At the r2SCAN+U level, orthorhombic TiRuO$_4$ in Pmn2$_1$, No. 31 shows a B$_0$ of 246 GPa.

At the r2SCAN meta-GGA level, tetragonal MnRhAuAl$_2$ in I4mm, No. 107 shows a V/N of 14.6 A^3/atom.

According to r2SCAN+rVV10, triclinic Ga$_2$TiS$_5$ in P$\bar{1}$, No. 2 has a net spin moment of 0.00 μB per atom.

At the r2SCAN meta-GGA level, monoclinic Ti$_3$N$_4$ (trititanium tetranitride) in C2/m, No. 12 shows a mass density of 4.46 g/cc and an atomisation energy per atom of 6.38 eV atom⁻¹.